According to rev-vdW-DF2, F substituting for one Si atom at a depth of 0.5 Å in Si/Ti-terminated C54-TiSi2(131) (c > b > a cell setting) (remark: metastable, as the impurity lies over 1 eV lower away from the site) has a vertical position of F above the clean surface's outermost atoms of -0.40 Å, an off-site displacement of F of 0.66 Å, a shortest F–Ti distance of 2.08 Å, a F Bader charge of -0.79 e and a maximum atomic displacement d_max in the host of 0.35 Å.
According to rev-vdW-DF2, F at a subsurface interstitial site of Si-terminated CoSi2(111) (2.0 F nm⁻², minimum-energy subsurface site no deeper than 2.58 Å) has a vertical position of F above the clean surface's outermost atoms of -2.34 Å, a shortest F–Si distance of 1.77 Å, a shortest F–Co distance of 1.94 Å and a F Bader charge of -0.93 e.
According to rev-vdW-DF2, fluorine replacing one host atom in the outermost plane of the copper (111) surface (F displaced from the lattice site after relaxation) has a vertical position of F above the clean surface's outermost atoms of 1.41 Å, an off-site displacement of F of 2.25 Å, a shortest F–Cu distance of 1.96 Å, a F Bader charge of -0.68 e and a maximum atomic displacement d_max in the host of 0.07 Å.
According to rev-vdW-DF2, F in place of one Ir atom in the top plane of the Ir(100) surface (F relaxes off the site) (remark: the real surface reconstructs, unlike this one) has a vertical position of F above the clean surface's outermost atoms of 1.60 Å, an off-site displacement of F of 2.28 Å, a shortest F–Ir distance of 1.95 Å, a F Bader charge of -0.56 e and a maximum atomic displacement d_max in the host of 0.08 Å.
At the rev-vdW-DF2 level, F in place of one Si atom 5.0 Å below the Si/Ti-terminated TiSi(210) surface (axes b < c < a, F relaxes off the site) shows a vertical position of F above the clean surface's outermost atoms of -4.93 Å, an off-site displacement of F of 0.81 Å, a shortest F–Ti distance of 1.97 Å, a F Bader charge of -0.84 e and a maximum atomic displacement d_max in the host of 0.13 Å.
At the rev-vdW-DF2 level, the atomic F adsorbate on the Al3Sc (111) facet terminated by both Al and Sc (least strongly bound atom of the F adlayer (4.6 nm⁻², 4 per cell), lowest-energy site, other adatoms remaining on the surface) shows a vertical position of F above the clean surface's outermost atoms of 1.19 Å, a shortest F–Al distance of 1.82 Å, a shortest F–Sc distance of 2.16 Å, a shortest distance from this fluorine atom to another fluorine atom of the layer of 2.54 Å and a F Bader charge of -0.89 e.
According to rev-vdW-DF2, a subsurface F interstitial at the Mo(321) stepped surface (1.8 F atoms/nm², lowest-energy site 2.15–4.3 Å below the surface) has a vertical position of F above the clean surface's outermost atoms of -4.46 Å, a shortest F–Mo distance of 2.05 Å and a F Bader charge of -0.81 e.
At the rev-vdW-DF2 level, F in place of one Zr atom 4.3 Å below the Si-terminated ZrSi2(021) surface (axes c < a < b, F relaxes off the site) shows a vertical position of F above the clean surface's outermost atoms of -3.08 Å, an off-site displacement of F of 1.95 Å, a shortest F–Si distance of 1.71 Å, a F Bader charge of -0.92 e and a maximum atomic displacement d_max in the host of 0.65 Å.
At the rev-vdW-DF2 level, atomic F on the Ru(0001) surface (1.7 F atoms/nm², most stable site) shows a vertical position of F above the clean surface's outermost atoms of 1.66 Å, a shortest F–Ru distance of 2.27 Å and a F Bader charge of -0.65 e.
At the rev-vdW-DF2 level, substitutional F on the Si site 2.3 Å below the Mo/Si-terminated (110) surface of tetragonal MoSi2 shows a vertical position of F above the clean surface's outermost atoms of -1.98 Å, an off-site displacement of F of 0.48 Å, a shortest F–Mo distance of 2.26 Å, a shortest F–Si distance of 2.56 Å, a F Bader charge of -0.77 e and a maximum atomic displacement d_max in the host of 0.44 Å.
According to rev-vdW-DF2, substitutional F at the Si site 2.6 Å below the Si/Ti-terminated Ti5Si3(0001) surface (F displaced from the lattice site after relaxation) has a vertical position of F above the clean surface's outermost atoms of -2.91 Å, an off-site displacement of F of 0.94 Å, a shortest F–Ti distance of 2.05 Å, a F Bader charge of -0.88 e and a maximum atomic displacement d_max in the host of 0.52 Å.
At the rev-vdW-DF2 level, subsurface F interstitial at the Al-terminated θ-CuAl2(001) surface (least strongly bound atom of the F adlayer (9.6 nm⁻², 7 per cell), lowest-energy site at a depth of 2.15 to 5 Å, other adatoms remaining on the surface) (remark: the layer reconstructs the surface, and other reconstructions may be lower) shows a vertical position of F above the clean surface's outermost atoms of -1.47 Å, a shortest F–Al distance of 1.87 Å, a shortest distance from this fluorine atom to another fluorine atom of the layer of 3.75 Å and a F Bader charge of -1.04 e.